At the DFT (r2SCAN) level, Mg3N6Ti2Zr (space group C2/m, no. 12) shows an electron mass (along b) of 0.40 m_e, an electron mass (at 17° from the normal to the bc plane) of 0.45 m_e and an electron mass (at 17° from c) of 0.61 m_e.
According to r2SCAN+rVV10, CsCuBr3 (space group C2221) has an electron mass (along b) of 3.6 m_e, an electron mass (along a) of 9.8 m_e and an electron mass (along c) of 16 m_e.
According to r2SCAN+rVV10, AlKTe2 (space group I4/mcm, no. 140) has an electron mass (in the ab plane) of 0.38 m_e and an electron mass (along c) of 0.32 m_e.
According to DFT (r2SCAN), HfLiNO (space group P4/mmm, no. 123) has an electron mass (in the ab plane) of 0.066 m_e and an electron mass (along c) of 5.3 m_e.